Simulation summary

- ThWO4(TeO3) (No. 14): r2SCAN meta-GGA hole mass (at 5° from the normal to the ab plane) 0.83 m_e, hole mass (at 5° from a) 1.9 m_e, hole mass (along b) 3.0 m_e
- La4N2Te2Se (No. 12): r²SCAN+rVV10 hole mass (at 3° from the normal to the bc plane) 0.32 m_e, hole mass (at 3° from c) 0.83 m_e, hole mass (along b) 4.6 m_e
- CsBeUN3 (No. 11): r2SCAN meta-GGA hole mass (along b) 1.2 m_e, hole mass (at 15° from the normal to the bc plane) 1.5 m_e, hole mass (at 15° from c) 4.2 m_e
- AlTa3(PO4)6 (No. 146): r2SCAN meta-GGA hole mass (in the ab plane) 6.8 m_e, hole mass (along c) 18 m_e